DFT results

Nb2FePt in P4/mmm was studied in r2SCAN, where its states at Fermi level with spin-orbit coupling equals 0.67 per eV per atom and its cohesive energy with spin-orbit coupling equals 5.87 eV/atom.
V3Cr3Ga2 in No. 155 was studied in r2SCAN, where its electrons per atom (filled shells, Ga 4p) equals 2.7 and its band centre from the Fermi level (filled shells, Ga 4p) equals -3.08 eV.